one Ne atom on free-standing monolayer 1H-MoS2 with one Mo vacancy was studied in rev-vdW-DF2 on r2SCAN+rVV10 geometries (remark: r2SCAN+rVV10 missed its lab check on the few such cases measured; partly strain, at r2SCAN+rVV10's lattice constant), where its energy relative to the free gas (at the transition state for passing through) equals 2.39 eV, its barrier to pass through the sheet from its physisorption well equals 2.43 eV and its barrier from its well within the opening to the highest point of its way through equals 0.62 eV. Within RPBE-D3(0) on r2SCAN+rVV10 geometries, one O2 molecule on free-standing graphene with a six-atom hole (one ring) whose 6 rim atoms are replaced by O (remark: r2SCAN+rVV10 missed its lab check on the few such cases measured; partly strain, at r2SCAN+rVV10's lattice constant) is found to have an energy relative to the free gas (at the transition state for passing through) of 0.129 eV, a barrier to pass through the sheet from its deepest physisorption well of 0.221 eV and a barrier from its well within the opening to the highest point of its way through of 0.219 eV.